dittmarite-type KMgPO$_4$·H$_2$O, holes / HSE06 with spin–orbit coupling (remark: The holes are so heavy that they may hop rather than move in bands, which the calculation assumes) / peak relaxation-time-normalized power factor at 300 K 10 ×10¹⁰ W/(m K² s) / peak relaxation-time-normalized power factor at 600 K 12 ×10¹⁰ W/(m K² s) / peak relaxation-time-normalized power factor at 900 K 13 ×10¹⁰ W/(m K² s)
zinc monoxide in P3m1, trigonal, holes / r2SCAN with spin–orbit coupling (remark: The undoped crystal's own electrons and holes change the coefficient by 10 μV/K or more up to 10¹⁸ per cm³ at 900 K, and the second set's often at heavier doping and lower temperature too. Those values hang on the gap, and on giving electrons and holes the same relaxation time. r2SCAN usually makes a gap too narrow. HSE06 gives these bands a gap of 2.44 eV) / peak relaxation-time-normalized power factor at 300 K 13 ×10¹⁰ W/(m K² s) / peak relaxation-time-normalized power factor at 600 K 34 ×10¹⁰ W/(m K² s) / peak relaxation-time-normalized power factor at 900 K 54 ×10¹⁰ W/(m K² s)
AgMg2InS4 in I-42m, electrons / HSE06 with spin–orbit coupling / peak relaxation-time-normalized power factor at 300 K 2.0 ×10¹⁰ W/(m K² s) / peak relaxation-time-normalized power factor at 600 K 5.4 ×10¹⁰ W/(m K² s) / peak relaxation-time-normalized power factor at 900 K 9.7 ×10¹⁰ W/(m K² s)
CsNdS$_2$ in R-3m, rhombohedral, holes / r2SCAN with spin–orbit coupling / maximum PF/τ at 300 K with a Seebeck coefficient of at least 100 μV/K in magnitude 11 ×10¹⁰ W/(m K² s)
ScTiSbO$_6$ in P-31c, trigonal, conduction electrons / r2SCAN with spin–orbit coupling / peak relaxation-time-normalized power factor at 300 K 17 ×10¹⁰ W/(m K² s) / peak relaxation-time-normalized power factor at 600 K 34 ×10¹⁰ W/(m K² s) / peak relaxation-time-normalized power factor at 900 K 35 ×10¹⁰ W/(m K² s)
La$_2$ZnO$_4$ in Pnma, orthorhombic, holes / r2SCAN with spin–orbit coupling / peak relaxation-time-normalized power factor at 300 K 12 ×10¹⁰ W/(m K² s) / peak relaxation-time-normalized power factor at 600 K 15 ×10¹⁰ W/(m K² s) / peak relaxation-time-normalized power factor at 900 K 15 ×10¹⁰ W/(m K² s)
DyAsO4 in I41/amd, holes / HSE06 / peak relaxation-time-normalized power factor at 300 K 32 ×10¹⁰ W/(m K² s) / peak relaxation-time-normalized power factor at 600 K 58 ×10¹⁰ W/(m K² s) / peak relaxation-time-normalized power factor at 900 K 66 ×10¹⁰ W/(m K² s)
GaSi$_3$C$_3$N in Pm, monoclinic, holes / HSE06 with spin–orbit coupling / maximum PF/τ at 300 K with a Seebeck coefficient of at least 100 μV/K in magnitude 5.6 ×10¹⁰ W/(m K² s)
In$_4$SiS$_4$ in Cc, monoclinic, conduction electrons / HSE06 with spin–orbit coupling / peak relaxation-time-normalized power factor at 300 K 14 ×10¹⁰ W/(m K² s) / peak relaxation-time-normalized power factor at 600 K 26 ×10¹⁰ W/(m K² s) / peak relaxation-time-normalized power factor at 900 K 32 ×10¹⁰ W/(m K² s)
ErBi$_2$O$_4$Br in P4/mmm, tetragonal, conduction electrons / HSE06 / peak relaxation-time-normalized power factor at 300 K 2.3 ×10¹⁰ W/(m K² s) / peak relaxation-time-normalized power factor at 600 K 6.3 ×10¹⁰ W/(m K² s) / peak relaxation-time-normalized power factor at 900 K 12 ×10¹⁰ W/(m K² s)
monazite-type BiPO4 in P21/c, electrons / HSE06 with spin–orbit coupling / peak relaxation-time-normalized power factor at 300 K 8.1 ×10¹⁰ W/(m K² s) / peak relaxation-time-normalized power factor at 600 K 15 ×10¹⁰ W/(m K² s) / peak relaxation-time-normalized power factor at 900 K 19 ×10¹⁰ W/(m K² s)
ordered Mg$_{0.25}$Cd$_{0.75}$Te in P-43m, cubic, conduction electrons / HSE06 with spin–orbit coupling / peak relaxation-time-normalized power factor at 300 K 1.4 ×10¹⁰ W/(m K² s) / peak relaxation-time-normalized power factor at 600 K 3.8 ×10¹⁰ W/(m K² s) / peak relaxation-time-normalized power factor at 900 K 6.9 ×10¹⁰ W/(m K² s)
iron trialuminide in P4$_2$/mnm, tetragonal, holes / r2SCAN with spin–orbit coupling (remark: The undoped crystal's own electrons and holes change the coefficient by 10 μV/K or more up to 10¹⁸ per cm³ at 300 K, up to 10¹⁹ at 600 K and up to 10²⁰ at 900 K, and the second set's often at heavier doping and lower temperature too. Those values hang on the gap, and on giving electrons and holes the same relaxation time. HSE06 gives these bands a gap of 0.65 eV) / peak relaxation-time-normalized power factor at 300 K 6.8 ×10¹⁰ W/(m K² s) / peak relaxation-time-normalized power factor at 600 K 15 ×10¹⁰ W/(m K² s) / peak relaxation-time-normalized power factor at 900 K 21 ×10¹⁰ W/(m K² s)
weberite-type Na$_2$ZnAlF$_7$, conduction electrons / HSE06 with spin–orbit coupling / peak relaxation-time-normalized power factor at 300 K 3.1 ×10¹⁰ W/(m K² s) / peak relaxation-time-normalized power factor at 600 K 8.7 ×10¹⁰ W/(m K² s) / peak relaxation-time-normalized power factor at 900 K 16 ×10¹⁰ W/(m K² s)
Ca$_6$ZrS$_8$ in Fm-3m, cubic, holes / HSE06 with spin–orbit coupling / maximum PF/τ at 300 K with a Seebeck coefficient of at least 100 μV/K in magnitude 9.0 ×10¹⁰ W/(m K² s)
RhTeCl in C2/m, monoclinic, conduction electrons / r2SCAN with spin–orbit coupling (remark: The undoped crystal's own electrons and holes change the coefficient by 10 μV/K or more up to 10¹⁹ per cm³ at 900 K, and the second set's often at heavier doping and lower temperature too. Those values hang on the gap, and on giving electrons and holes the same relaxation time. r2SCAN usually makes a gap too narrow. HSE06 gives these bands a gap of 1.63 eV) / peak relaxation-time-normalized power factor at 300 K 27 ×10¹⁰ W/(m K² s) / peak relaxation-time-normalized power factor at 600 K 65 ×10¹⁰ W/(m K² s) / peak relaxation-time-normalized power factor at 900 K 90 ×10¹⁰ W/(m K² s)